DFT results

Formula; Space group; experiment; Theory; Remark; Formation enthalpy [eV per atom]
monoclinic BaThRbCsS4; P2/m, #10; -; PBEsol; -; -1.82
cubic Cu3TiS4; P-43m, #215; -; optB88-vdW; -; -0.78
calcite-type sodium nitrate; -; formation enthalpy -467.9 kJ/mol (298 K); MACE-MPA-0+D3(BJ) (machine-learned potential); -; -1.18
NbTiMo2; F-43m; -; PET-OMAD-S (machine-learned potential); -; -0.09
rhombohedral InYS3; R3c, #161; -; SevenNet-0 (machine-learned potential); -; -1.28
hexagonal Zn4LaBa; P6/mmm, #191; -; r2SCAN+SOC; -; -0.32
Sc4GaAs5; Imm2; -; HSE06; doubtful: it includes the strain energy of another functional's geometry; -0.93
monoclinic TiAl4O8; C2/m, #12; -; PBEsol; -; -3.07
orthorhombic Al2ZnAgBa; Imm2, #44; -; r2SCAN; -; -0.23
triclinic TiZrHfTeSe5; P1, #1; -; r2SCAN+D3(BJ); -; -1.37
tetragonal ScFe2CrN; P4/mmm, #123; -; r2SCAN; -; -0.15
Ti3AuRh2; P4/mmm; -; PET-OMat-S (machine-learned potential); -; -0.62
monoclinic ScYNa2Te4; P2/m, #10; -; rSCAN; doubtful: it includes the strain energy of another functional's geometry; -1.48
RbLiZnS2; C2/c; -; mBEEF; -; -1.26
hexagonal Rh2Nb; P63/mmc, #194; -; r2SCAN; -; -0.48
orthorhombic ordered TaW1.5Mo0.5; Amm2, #38; -; PET-OMat-S (machine-learned potential); -; -0.11